Simulation summary

r²SCAN shifted to the HSE06 gap gives Ba3CuSb2O9 (space group Cmc21) a theoretical blueshift of the absorption onset from the bandgap of 0.24 eV, a photon energy at which the direct absorption coefficient reaches 10 μm⁻¹ of 3.27 eV, a direct contribution to the absorption coefficient at 589 nm of 0.00 per μm and a η_max of an ideal 0.5 μm thick solar cell (direct transitions only) of 13.7 %. r²SCAN+rVV10 predicts that (C8H14N2)Br2 (space group No. 2) has an occupation n_2p per C atom of 2.9, a DOS-weighted average of E − E_VBM over occupied C 2p states of -4.68 eV, an occupation n_1s per H atom of 0.6, a DOS-weighted average of E − E_VBM over occupied H 1s states of -6.07 eV, an occupation n_2p per N atom of 3.9 and a DOS-weighted average of E − E_VBM over occupied N 2p states of -7.68 eV. r²SCAN gives intermetallic TaNb6V (space group No. 65) a Nb–V nearest-neighbor distance of 2.82 angstrom, a shortest Nb–Nb bond length of 2.83 angstrom and a Ta–Nb nearest-neighbor distance of 2.85 angstrom. r²SCAN+rVV10 predicts that Ba8Sb5S (space group No. 82) has an occupation n_5p per Ba atom of 6.0, an E_F-referenced center of mass of the occupied Ba 5p partial DOS of -13.25 eV, an occupation n_5s per Sb atom of 1.8, an E_F-referenced center of mass of the occupied Sb 5s partial DOS of -7.63 eV, an occupation n_5p per Sb atom of 4.9 and an E_F-referenced center of mass of the occupied Sb 5p partial DOS of -0.79 eV. r²SCAN predicts that Mg2VPd8 (space group C2/m) has a mean atomic volume of 15.1 Å3/atom. HSE06 predicts that RbNa3Ga4Se6 (rubidium sodium gallium selenide) (space group No. 12) has a theoretical minimum vertical gap between the valence and conduction bands of 2.11 eV and a theoretical SOC-corrected band gap of 2.07 eV. r²SCAN predicts that Sr2CuPtO6 (space group I4/m) has a Cu atomic magnetic moment μ(Cu) of 0.80 μ_B and a Pt atomic magnetic moment μ(Pt) of 0.50 μ_B. r²SCAN+rVV10 predicts that RbC2N2I3 (space group No. 59) has an elastic tensor component C11 of 16.7 GPa, an elastic tensor component C12 of 3.8 GPa, an elastic tensor component C13 of 4.3 GPa, an elastic tensor component C22 of 32.7 GPa, an elastic tensor component C23 of 11.9 GPa and an elastic tensor component C33 of 18.9 GPa. r²SCAN gives intermetallic Ti4Mn3Al (space group No. 123) a Ti–Mn nearest-neighbor distance of 2.54 angstrom and a Ti–Al nearest-neighbor distance of 2.76 angstrom. r²SCAN gives intermetallic Ta5Ga (space group No. 65) a free-carrier plasma frequency of 4.28 eV, a square root of the mean-square Fermi velocity of 3.65 ×10⁵ m/s, an electrical resistivity times electron MFP of 10.7 ×10⁻¹⁶ Ω m², a minimum plasma frequency of 3.47 eV, a ħω_p (max) of 5.32 eV and a resistivity × MFP along the best axis of 6.96 ×10⁻¹⁶ Ω m². r²SCAN+rVV10 gives CuAl2Br8 (space group C2/m) a mean atomic volume of 30.3 Å3/atom. r²SCAN+rVV10 gives Ba2AgO2Br (space group No. 166) an O-site V_zz of 8.50 ×10²¹ V/m², a (V_xx − V_yy)/V_zz at the O site of 0.00, a magnitude of the O quadrupole coupling constant of 5.26 MHz, a highest ν_NQR(O) of 1.58 MHz, a Br-site V_zz of 2.43 ×10²¹ V/m² and a (V_xx − V_yy)/V_zz at the Br site of 0.00. r²SCAN gives CaGa2GeO6 (space group No. 15) a magnitude of the Ga quadrupole coupling constant of 10.1 MHz, a highest ν_NQR(Ga) of 5.15 MHz, a Ge-site V_zz of -6.27 ×10²¹ V/m², a (V_xx − V_yy)/V_zz at the Ge site of 0.39, a magnitude of the Ge quadrupole coupling constant of 29.7 MHz and a highest ν_NQR(Ge) of 4.89 MHz. r²SCAN gives epsilon-NiIn (space group No. 191) an optical reflectivity R at 450 nm of 45 %, an optical reflectivity R at 550 nm of 56 %, an optical reflectivity R at 633 nm of 59 % and an optical reflectivity R at 650 nm of 60 %. r²SCAN+rVV10 predicts that Hg2ZnTe3 (mercury zinc telluride) (space group No. 9) has an incompressibility of 46 GPa. r²SCAN gives Zr2PdSi2 (space group C2/m) a shear modulus of 87.5 GPa, an E of 222 GPa, a Poisson ratio of 0.27, a calculated density of 6.71 g/cm³, a bulk modulus B of 161 GPa and a universal elastic anisotropy index of 0.39. r²SCAN predicts that La2Ni6ZnGe (lanthanum nickel zinc germanide) (space group No. 12) has a mean atomic volume of 16.7 Å3/atom. r²SCAN+rVV10 predicts that Rb4La3NpSe8 (rubidium lanthanum neptunium selenide) (space group No. 166) has a magnitude of the Np spin magnetic moment with spin-orbit coupling of 3.60 μ_B and a total spin moment (SOC included) of 3.88 μB per formula unit. r²SCAN+rVV10 predicts that NaLaSn2Se4 (sodium lanthanum tin selenide) (space group No. 10) has a formation energy relative to the convex hull of 74 meV/atom, an E_coh per atom of 4.06 eV atom⁻¹, a calculated density of 5.38 g/cm³ and a formation energy with SOC of -1.165 eV atom⁻¹. r²SCAN+rVV10 predicts that intermetallic BaAlBi2 (space group No. 63) has a Ba-site V_zz of 4.93 ×10²¹ V/m², a (V_xx − V_yy)/V_zz at the Ba site of 0.58, a magnitude of the Ba quadrupole coupling constant of 28.1 MHz, a highest ν_NQR(Ba) of 14.8 MHz, an Al-site V_zz of -0.99 ×10²¹ V/m² and a (V_xx − V_yy)/V_zz at the Al site of 0.01. r²SCAN gives Y3Co7Ni2 (space group R-3m) a Ni-site V_zz of 0.02 ×10²¹ V/m². r²SCAN+rVV10 predicts that TlHg2AlCl4 (thallium mercury aluminum chloride) (space group No. 1) has an Al–Cl nearest-neighbor distance of 2.13 angstrom, a shortest Hg–Hg bond length of 3.14 angstrom and a Tl–Hg nearest-neighbor distance of 3.20 angstrom. r²SCAN predicts that BaSrPd4Si2 (space group P-6m2) has an incompressibility of 74 GPa. r²SCAN+U gives Tl-2212 (Tl2Ba2CaCu2O8) a Cu–O nearest-neighbor distance of 1.93 angstrom, a Tl–O nearest-neighbor distance of 1.98 angstrom, a Ca–O nearest-neighbor distance of 2.48 angstrom and a Ba–O nearest-neighbor distance of 2.72 angstrom.